DFT results

crystal & symmetry & case & theory & average lattice thermal conductivity at room temperature (HSE06) [W/m-K] & HSE06-BTE phonon thermal conductivity at room temperature, minimised over all directions [W/m-K] & ratio of maximum to minimum directional lattice thermal conductivity at room temperature from the Boltzmann transport equation with HSE06 & mean relative phonon linewidth at room temperature (BTE, HSE06) [%] & HSE06 BTE fraction of phonon thermal conductivity arising from intermode tunneling at room temperature [%] \\
\hline
AlTi2AsO8 & C222 & temperature: 300 & Boltzmann equation in the hybrid HSE06 & 19.0 & 18.25 & 1.08 & 1.32 & 2.57 \\